DFT results

| formula | space group | case | method | remark | principal ¹⁷O hyperfine value (smallest in size) [MHz] | principal ¹⁷O hyperfine value (middle in size) [MHz] | principal ¹⁷O hyperfine value (largest in size) [MHz] | core-polarization part of the isotropic ¹⁷O hyperfine coupling [MHz] |
|---|---|---|---|---|---|---|---|---|
| α-quartz SiO₂ | - | Ir incorporated on the Si sublattice, charge -2, spin 1/2, about C1 symmetry, nucleus: O with 1 Si at 1.58 Å and 1 Ir at 1.99 Å, 1.99 Å from the atom with the most spin | HSE | - | 14.2 | 17.1 | -24.7 | 9.39 |
| monoclinic HfO2 | P21/c | Pb on Hf's site, charge -1, spin 1/2, about C1 symmetry, nucleus: O with 2 Hf at 1.99 to 2.08 Å and 1 Pb at 2.16 Å, 2.16 Å from the atom with the most spin | HSE | this charge is never the stable one | -45.2 | -45.5 | -94.4 | 13.2 |